| compound | symmetry | method | result |
|---|---|---|---|
| tetragonal PuNi2Si2 | #139 | r²SCAN | V/N 15 Å3/atom |
| monoclinic Fe5O7 | #8 | r2SCAN+U | average Bader volume of Fe 7.8 Å^3; average Bader volume of O 11.2 Å^3 |